When the first-order saddle point on the gas-phase ligand-exchange pathway from InCl<sub>3</sub> + SiH(CH<sub>3</sub>)<sub>3</sub> to InHCl<sub>2</sub> + SiCl(CH<sub>3</sub>)<sub>3</sub> (singlet-state reaction) is calculated with ωB97X-D3(BJ), the distance between the In and Cl atoms of the bond being broken is 2.43 Å, the bond order (Mayer) of the In–Cl bond undergoing cleavage is 0.59, the distance between the Si and H atoms of the bond being broken is 1.82 Å, the bond order (Mayer) of the Si–H bond undergoing cleavage is 0.39, the forming In–H bond length is 1.79 Å and the MBO of the forming In–H bond is 0.52.
When C on O's site next to La on Al's site in alpha-Al2O3 (R-3c) (charge +1, spin 1/2, about C1 symmetry, nucleus: Al with 4 O at 1.75 to 2.14 Å and 1 C at 1.94 Å, 1.94 Å from the atom with the most spin) is calculated with HSE (remark: this charge is never the stable one; the isotropic part lacks core polarization), the smallest-magnitude principal value of the ²⁷Al hyperfine tensor is 75.5 MHz, the intermediate-magnitude principal value of the ²⁷Al hyperfine tensor is 76.1 MHz and the principal ²⁷Al hyperfine coupling of largest magnitude is 101 MHz.
We ran BEEF-vdW on rev-vdW-DF2 geometries on an ordered monolayer of the alcohol C12H26O (R-OH → RO* + ½ H2, R = dodecyl) on bare Co(0001) surface (remark: not checked against measurements; a small difference, which magnifies errors) and found that its reaction energy per additional molecule as coverage goes from 3.81 to 4.76 nm⁻² (negative if favourable) is -0.6 eV and its reaction energy per additional molecule as coverage goes from 4.76 to 5.44 nm⁻² (negative if favourable) is -0.1 eV.
We ran r²SCAN on chlorine incorporated in place of oxygen in an amorphous oxide of In, Ga and Zn in the atomic ratio 2:3:1 (O site whose first shell was Ga (1.88, 2.02 Å), Zn (2.12 Å) and In (2.22 Å), electron chemical potential at the CBM, atomic chemical potentials set by ½Cl<sub>2</sub> and ½O<sub>2</sub>) (remark: a learned potential made the glass; not checked against measurements; one site in one model; includes a lasting rearrangement of the glass) and found that its ΔE<sub>f</sub> (charge +1) is 2.08 eV.
We ran HSE on the F–Mg complex (F<sub>i</sub>–Mg<sub>Si</sub>) in 4H-SiC (ground-state structure at each charge state q) (remark: the spin is unsure; not checked against measurements) and found that its relaxation volume of the defect with charge +1, electron chemical potential at the VBM is 15.1 Å3, its relaxation volume of the defect with charge +1, electron chemical potential at the CBM is 15.5 Å3, its rate of change of the formation energy with equibiaxial tensile strain in (001), charge +1, Fermi level at the top of the valence band is -331 meV/%, its lowest slope of formation energy vs. tensile strain among defect orientations, uniaxial stress along [100], charge +1, Fermi level at the valence band maximum is -134 meV/% and its formation energy change per unit tensile strain under [100] uniaxial stress, highest value over orientations, q = +1, E<sub>F</sub> at the valence band maximum is -129 meV/%.
When the reaction Hf(N(CH3)2)4(NH2)* → Hf(N(CH3)2)4(NH)* + H* on Hf/N-terminated HfN(100) is calculated with optB88-vdW//rev-vdW-DF2 (remark: the same calculation in rev-vdW-DF2 missed its lab check), the E<sub>a</sub> from the adsorbed reactant is 1.18 eV.
We ran TASK on a near-interface V_As in a pseudomorphic In<sub>0.5</sub>Al<sub>0.5</sub>As/In<sub>0.5</sub>Ga<sub>0.5</sub>As(001) heterostructure (9.5 Å into In<sub>0.5</sub>Ga<sub>0.5</sub>As from interface no. 2, site having 2 Ga and 2 In atoms as bonding partners) (remark: one site in one model; the same calculation in HSE06 missed its lab check) and found that its U_eff (q = +2) is -0.51 eV and its U_eff (q = +1) is 1.46 eV.
When a Ga atom (bonded to 4 O; to 5 O without the defect; 3.39 Å from the defect) at an O vacancy holding one H (charge -1; as H on metal; the missing O was bonded to 1 In and 2 Ga; nearest metals In at 1.5 Å, Ga at 2.1 Å, Ga at 2.1 Å, In at 3.2 Å and Ga at 3.4 Å) in amorphous oxide of In and Ga in the atomic ratio 2:1 is calculated with r²SCAN (remark: such values missed their lab check; a learned potential made the glass; the structure isn't a minimum in HSE06; it may ionize in a larger cell; metals trap two of the electrons, and in HSE06 such forms are almost never as stable as charge +1), the ⁷¹Ga C_Q is -17.6 MHz and the EFG asymmetry parameter η is 0.89.